First-principles data

Q: What does ωB97M-V/SMD//B3LYP-D4 with no outer waters give for the aqueous [Ce(C2H4NO2)(H2O)6]²⁺ ion (dodecahedral, doublet, ligand bound by 1 O on N and 1 carbonyl O, protonated at amide N; ligand, in any protonation state: acetohydroxamate)?
A: The intrinsic atomic orbital charge on Ce is 1.46 e, the intrinsic atomic orbital charge on the acetohydroxamate ligand is -0.41 e, the mean intrinsic atomic orbital charge per water ligand is 0.16 e, the intrinsic atomic orbital charge on the most positive H is 0.429 e and the spin population on Ce is 1.01.